Calculated properties

r²SCAN+D3(BJ) gives a two-dimensional (2D) nanosheet of 3R-WS2 (4-layer stack) an average distance from each atom to its closest neighbor of 2.406 Å, a distance between the outermost atomic planes of 21.76 Å and an average interlayer spacing of 6.212 Å.

r²SCAN gives the (110) tetragonal V5CoPt4 surface [P4/mmm, No. 123] (5.6 Å thin film) an average distance from each atom to its closest neighbor of 2.551 Å, a film thickness (nucleus to nucleus) of 3.791 Å and a shortest interatomic distance of 2.320 Å.

r²SCAN predicts that the (100) surface of ScRh2Si2 [I4/mmm] (5.9 Å film) has an average distance from each atom to its closest neighbor of 2.454 Å, a film thickness (nucleus to nucleus) of 4.129 Å and a shortest interatomic distance of 2.324 Å.

r²SCAN gives the (10-10) surface of TiPdAl [P63/mmc] (15.4 Å film) an average distance from each atom to its closest neighbor of 2.554 Å, a film thickness (nucleus to nucleus) of 14.16 Å and a shortest interatomic distance of 2.441 Å.

PBEsol gives the (010) monoclinic Ba2CaTaO6 surface [C2/m, No. 12] (11.9 Å thin film) an average distance from each atom to its closest neighbor of 2.138 Å, a film thickness (nucleus to nucleus) of 11.15 Å and a shortest interatomic distance of 1.882 Å.

r²SCAN predicts that the (010) surface of FeGaGe [Fddd] (6.4 Å film) has an average distance from each atom to its closest neighbor of 2.450 Å, a film thickness (nucleus to nucleus) of 5.378 Å and a shortest interatomic distance of 2.422 Å.

r²SCAN+D3(BJ) predicts that a two-dimensional (2D) nanosheet of trigonal PoSbBr [P3m1, No. 156] (1 ML) has an average distance from each atom to its closest neighbor of 3.030 Å, a distance between the outermost atomic planes of 3.558 Å and a unit-cell parameter a of 4.257 Å.

HSE06 gives the (100) tetragonal Sr2TiO3F2 surface [P4/nmm, No. 129] (5.6 Å thin film) an average distance from each atom to its closest neighbor of 2.110 Å, a film thickness (nucleus to nucleus) of 5.520 Å and a shortest interatomic distance of 1.687 Å.

r²SCAN gives the (11-20) rhombohedral Sc2PBi surface [R-3m, No. 166] (9.5 Å thin film) an average distance from each atom to its closest neighbor of 2.708 Å, a film thickness (nucleus to nucleus) of 8.649 Å and a shortest interatomic distance of 2.595 Å.

r²SCAN predicts that the (101) tetragonal RhNi4 surface [I4/m, No. 87] (9.0 Å thin film) has an average distance from each atom to its closest neighbor of 2.419 Å, a film thickness (nucleus to nucleus) of 8.053 Å and a shortest interatomic distance of 2.377 Å.

r²SCAN+D3(BJ) predicts that a sheet of PtTa2S2Se4 [C2/m] (2 layers) has an average distance from each atom to its closest neighbor of 2.456 Å, a distance between the outermost atomic planes of 9.575 Å and an average interlayer spacing of 6.079 Å.

HSE06 predicts that the (11-20) trigonal HgZn3S4 surface [P3m1, No. 156] (9.6 Å thin film) has an average distance from each atom to its closest neighbor of 2.327 Å, a film thickness (nucleus to nucleus) of 8.719 Å and a shortest interatomic distance of 2.246 Å.

r²SCAN predicts that the (101) tetragonal Ti5ZnSb2 surface [I4/mcm, No. 140] (4.6 Å thin film) has an average distance from each atom to its closest neighbor of 2.685 Å, a film thickness (nucleus to nucleus) of 3.404 Å and a shortest interatomic distance of 2.580 Å.

PBEsol predicts that a (110) film of Sr2MgAu (about 8 Å thick (on the ordered crystal's own axes), with Ag for the outermost Au) has an average distance from each atom to its closest neighbor of 3.276 Å, a distance between the outermost atomic planes of 5.488 Å and a shortest interatomic distance between a substituted site and the remainder of the film of 3.162 Å.

r²SCAN predicts that the (110) cubic MgLaZnIn surface [F-43m, No. 216] (12.8 Å thin film) has an average distance from each atom to its closest neighbor of 3.086 Å, a film thickness (nucleus to nucleus) of 11.12 Å and a shortest interatomic distance of 3.030 Å.

r²SCAN+rVV10 predicts that a two-dimensional (2D) nanosheet of orthorhombic MoO2Cl2 [Pmc2_1, No. 26] (1 ML) has an average distance from each atom to its closest neighbor of 1.949 Å, a distance between the outermost atomic planes of 4.472 Å, a unit-cell parameter a of 3.928 Å and a lattice parameter b of 7.718 Å.